First-principles data

| compound | symmetry | method | remark | result |
|---|---|---|---|---|
| BaMgAgZn2 | Imm2 | r2SCAN | - | elastic modulus c11 51.0 GPa; elastic modulus c12 36.0 GPa; elastic modulus c13 35.4 GPa; elastic modulus c22 50.5 GPa; elastic modulus c23 37.3 GPa; elastic modulus c33 53.7 GPa |
| Mg3ZrTi2N6 | C2/m | r2SCAN | - | elastic modulus c11 475 GPa; elastic modulus c12 107 GPa; elastic modulus c13 71.6 GPa; elastic modulus c22 469 GPa; elastic modulus c23 70.7 GPa; elastic modulus c33 412 GPa |
| LaY2Cu2Ga2 | R-3m | r2SCAN | - | elastic modulus c11 138 GPa; elastic modulus c12 40.5 GPa; elastic modulus c13 42.0 GPa; elastic modulus c33 67.6 GPa; elastic modulus c44 33.3 GPa; elastic modulus c14 7.8 GPa |
| Sc2RhSi2 | C2/m | r2SCAN | - | elastic modulus c44 80.8 GPa; elastic modulus c55 75.4 GPa; elastic modulus c66 91.2 GPa; elastic modulus c15 0.6 GPa; elastic modulus c25 5.5 GPa; elastic modulus c35 10.1 GPa |
| Zr2CuZn | P4/mmm | r2SCAN | - | elastic modulus c11 138 GPa; elastic modulus c12 110 GPa; elastic modulus c13 109 GPa; elastic modulus c33 132 GPa; elastic modulus c44 44.8 GPa; elastic modulus c66 44.2 GPa |
| Bi17W3O34 | P1 | r2SCAN+U | - | elastic modulus c24 3.0 GPa; elastic modulus c25 1.2 GPa; elastic modulus c26 -2.8 GPa; elastic modulus c34 0.1 GPa; elastic modulus c35 16.2 GPa; elastic modulus c36 5.3 GPa |
| Ag2MgSiS4 | I-4 | r2SCAN | - | elastic modulus c16 0.5 GPa |
| Fe4Te3Se | P1 | r2SCAN+rVV10 | - | elastic modulus c24 -0.9 GPa; elastic modulus c25 -0.1 GPa; elastic modulus c26 -0.7 GPa; elastic modulus c34 -0.1 GPa; elastic modulus c35 -1.3 GPa; elastic modulus c36 -0.1 GPa |
| Zr2Fe3Co | R-3m | r2SCAN | - | elastic modulus c11 235 GPa; elastic modulus c12 85.2 GPa; elastic modulus c13 87.0 GPa; elastic modulus c33 272 GPa; elastic modulus c44 70.6 GPa; elastic modulus c14 14.8 GPa |
| C3H6O2 | P2_1/c | r2SCAN+rVV10 | - | elastic modulus c11 17.3 GPa; elastic modulus c12 5.4 GPa; elastic modulus c13 9.4 GPa; elastic modulus c22 19.4 GPa; elastic modulus c23 9.8 GPa; elastic modulus c33 23.3 GPa |
| Ca3Ta4O12F2 | R-3m | r2SCAN | - | elastic modulus c11 285 GPa; elastic modulus c12 75.1 GPa; elastic modulus c13 75.7 GPa; elastic modulus c33 273 GPa; elastic modulus c44 90.0 GPa; elastic modulus c14 10.6 GPa |
| CoNi8Cu2 | C2/m | r2SCAN | - | elastic modulus c46 -1.7 GPa |
| VNi3 | Pmmn | r2SCAN | - | elastic modulus c11 426 GPa; elastic modulus c12 135 GPa; elastic modulus c13 156 GPa; elastic modulus c22 419 GPa; elastic modulus c23 168 GPa; elastic modulus c33 397 GPa |
| BaCr(BO3)2 | P-1 | r2SCAN+U | - | elastic modulus c45 -2.9 GPa; elastic modulus c46 -18.5 GPa; elastic modulus c56 -17.6 GPa |
| PdAsSe | P2_13 | r2SCAN | - | elastic modulus c11 170 GPa; elastic modulus c12 71.7 GPa; elastic modulus c44 33.8 GPa |
| FePd4Cu | Cmmm | r2SCAN | - | elastic modulus c44 93.2 GPa; elastic modulus c55 80.5 GPa; elastic modulus c66 91.6 GPa |
| SRO | Cm | r2SCAN | elastically unstable | elastic modulus c11 187 GPa; elastic modulus c12 75.2 GPa; elastic modulus c13 93.8 GPa; elastic modulus c22 195 GPa; elastic modulus c23 85.0 GPa; elastic modulus c33 230 GPa |
| BaSr2Ge3S9 | P-1 | r2SCAN+rVV10 | - | elastic modulus c24 -7.3 GPa; elastic modulus c25 3.0 GPa; elastic modulus c26 5.9 GPa; elastic modulus c34 -6.3 GPa; elastic modulus c35 7.0 GPa; elastic modulus c36 1.4 GPa |
| AsTe | P-1 | r2SCAN+rVV10 | - | elastic modulus c24 -0.3 GPa; elastic modulus c25 0.4 GPa; elastic modulus c26 -5.0 GPa; elastic modulus c34 -1.3 GPa; elastic modulus c35 8.6 GPa; elastic modulus c36 2.9 GPa |
| Cu2NiSn3S8 | R-3m | r2SCAN | - | elastic modulus c11 152 GPa; elastic modulus c12 55.8 GPa; elastic modulus c13 45.6 GPa; elastic modulus c33 145 GPa; elastic modulus c44 34.7 GPa; elastic modulus c14 12.2 GPa |
| NaBaP3O9 | P212121 | r2SCAN | - | elastic modulus c11 52.4 GPa; elastic modulus c12 30.1 GPa; elastic modulus c13 18.8 GPa; elastic modulus c22 74.2 GPa; elastic modulus c23 21.3 GPa; elastic modulus c33 86.7 GPa |
| Ag2BeSnSe4 | I-4 | r2SCAN+rVV10 | - | elastic modulus c16 -0.4 GPa |
| Ca2GeAs2 | Cmc2_1 | r2SCAN | elastically unstable | elastic modulus c11 102 GPa; elastic modulus c12 35.7 GPa; elastic modulus c13 20.8 GPa; elastic modulus c22 89.1 GPa; elastic modulus c23 28.3 GPa; elastic modulus c33 89.1 GPa |
| filled skutterudite EuRu4P12 | - | r2SCAN | - | elastic modulus c11 298 GPa; elastic modulus c12 106 GPa; elastic modulus c44 112 GPa |
| Ba2TiTe4 | P21/m | r2SCAN+rVV10 | - | elastic modulus c11 39.7 GPa; elastic modulus c12 13.7 GPa; elastic modulus c13 25.2 GPa; elastic modulus c22 40.1 GPa; elastic modulus c23 17.3 GPa; elastic modulus c33 54.7 GPa |
| Ba6Sn2N | P2_1/c | r2SCAN | - | elastic modulus c46 -0.2 GPa |
| La3IrIn3Ge2 | P-62m | r2SCAN | - | elastic modulus c11 128 GPa; elastic modulus c12 45.3 GPa; elastic modulus c13 54.6 GPa; elastic modulus c33 150 GPa; elastic modulus c44 63.5 GPa |
| Ag5InF8 | C2/m | r2SCAN | - | elastic modulus c44 6.9 GPa; elastic modulus c55 3.6 GPa; elastic modulus c66 3.3 GPa; elastic modulus c15 -3.9 GPa; elastic modulus c25 -3.0 GPa; elastic modulus c35 -5.7 GPa |
| Ba3Cu2Al9 | Immm | r2SCAN | - | elastic modulus c11 122 GPa; elastic modulus c12 34.0 GPa; elastic modulus c13 26.8 GPa; elastic modulus c22 72.2 GPa; elastic modulus c23 16.8 GPa; elastic modulus c33 109 GPa |
| Na2Mn3O7 | P-1 | r2SCAN+U | - | elastic modulus c45 35.9 GPa; elastic modulus c46 -2.5 GPa; elastic modulus c56 -0.8 GPa |
| Ba3Sr2Ca4Mg3Si6O24 | P3 | r2SCAN | - | elastic modulus c15 4.5 GPa |
| Y2Rh3Ir | R-3m | r2SCAN | - | elastic modulus c11 282 GPa; elastic modulus c12 125 GPa; elastic modulus c13 122 GPa; elastic modulus c33 304 GPa; elastic modulus c44 66.4 GPa; elastic modulus c14 17.1 GPa |